Calculated properties

## C2 Cu1 N2 Se2, 2D sheet, lattice parameters set to CuC2N2S2 values
PW91 results
N(E) within ~0.2 eV of EF: 0.431 states/eV per atom

## C3 Ge1 Si4 in P-43m, ε = +1% along [111], all other strain components zero
LAK results
remark: doubtful
N(E) within ~0.2 eV of EF: 0.081 states/eV per atom